DFT-PBEsol gives a single Au adatom on Ir(111) with both in-plane lattice constants reduced by 1.5% (remark: the same calculation in r2SCAN+rVV10 missed its lab check on metal adatoms) an adsorption energy referenced to the isolated gas-phase atom (negative if bound) of -3.299 eV. RPBE predicts that a single Co adatom on Pt(111) with both in-plane lattice constants reduced by 3% (remark: the same calculation in r2SCAN+rVV10 missed its lab check on metal adatoms) has an adsorption energy referenced to the isolated gas-phase atom (negative if bound) of -3.294 eV.